{"compound": "Co(acac)3 adsorbed on bare Cu(111)", "system": "coverage 0.67 per nm², intact", "method": "vdW-DF2", "remark": "partly dissociated, with a bond stretched by over 18%", "d_min(O_ads-Cu_surf) [Å]": 2.10}